Calculated properties

1. W2Fe21B6 (space group Fm-3m): DFT (r2SCAN) magnitude of the spin contribution to the tungsten magnetic moment in the presence of SOC 0.64 μB, magnitude of the spin contribution to the boron magnetic moment in the presence of SOC 0.20 μB, net spin magnetic moment including spin–orbit interaction 46.39 μB per formula unit
2. Mo₃Mn₃Si₂ (space group #155): DFT (r2SCAN) magnetic moment 0.00 μB per atom
3. GaSi2HS (space group R3m): r2SCAN + SOC r2SCAN band gap with spin-orbit coupling 1.38 eV
4. AlAm₂TaO₆ (space group #87): DFT (r2SCAN) mean Al Bader volume 3.2 Å³, mean Am Bader volume 18.2 Å³, mean Ta Bader volume 9.0 Å³, mean O Bader volume 11.6 Å³
5. Pt6Ga8Al (space group R-3): DFT (r2SCAN) principal component of the electric field gradient at the aluminum site 4.39 ×10²¹ V/m², EFG asymmetry parameter η at the Al site 0.00, Al NQCC (absolute value) 15.6 MHz, highest pure quadrupole resonance frequency of aluminum 4.67 MHz
6. Sc₂Pd₅Ge (space group #55): DFT (r2SCAN) NN Pd–Ge separation 2.59 angstrom, NN Sc–Pd separation 2.74 angstrom
7. TiNb(PO4)3 (space group R3c): DFT (r2SCAN) n(O 2p) per atom summed over filled states 5.0, occupied O 2p band center relative to the valence band maximum -2.95 eV
8. Y₂AuZn₇ (space group #115): DFT (r2SCAN) reflectivity at 450 nm 39 %, reflectivity at 550 nm 61 %, reflectivity at 633 nm 72 %, reflectivity at 650 nm 74 %
9. Mn2CrGa (space group Fm-3m): DFT (r2SCAN) relative change in magnetic moment per unit volumetric strain, (dM/M)/(dV/V) 0.67, bulk modulus (K) 92.6 GPa
10. LiNbBr₆ (space group #148): r2SCAN+rVV10 electron DOS mass m_de 3.2 m0, N_C (300 K) 1.4e+20 cm^-3, ΔE to next CB 0.15 eV, hole effective mass 1.1 m0, hole DOS effective mass 2.1 m0, N_v at room temperature 7.5e+19 cm^-3
11. TbRu₃B₂ (space group #191): DFT (r2SCAN) bare Drude plasma energy 4.55 eV, minimum principal-axis bare plasma energy ħω_p,min 3.99 eV, plasmonic quality factor −ε_1/ε_2 at 633 nm 0.25, solar absorptance of an opaque sample 38 %, luminous transmittance T_lum for a 10 nm thin film 34 %, avg. Im ε_inter for λ from 800 to 2500 nm 45
12. HfAlB₄ (space group #71): DFT (r2SCAN) mean Hf Bader volume 11.4 Å³, mean Al Bader volume 5.3 Å³, mean B Bader volume 9.9 Å³
13. PtAlO₂ (space group #194): DFT (r2SCAN) bare Drude plasma energy 4.85 eV, minimum principal-axis bare plasma energy ħω_p,min 0.49 eV, lowest-energy plasmon 5.35 eV, plasmonic quality factor −ε_1/ε_2 at 633 nm 0.06, solar absorptance of an opaque sample 53 %, luminous transmittance T_lum for a 10 nm thin film 66 %
14. Mo5P4 (space group I4/m): DFT (r2SCAN) formation enthalpy -0.57 eV/atom
15. Na3AlH6 (space group P21/c): DFT (r2SCAN) B/G 1.50, v_l 6.42 km s⁻¹, v_t 3.81 km s⁻¹, average acoustic velocity 4.22 km s⁻¹, T_D 562 K, minimal lattice thermal conductivity (k_min) 1.6 W/m-K
16. YIrGa₄Al (space group #123): DFT (r2SCAN) L* value 79, colour parameter a* -3, CIELAB yellow-blue coordinate b* 8, CIE 1976 a,b chroma 8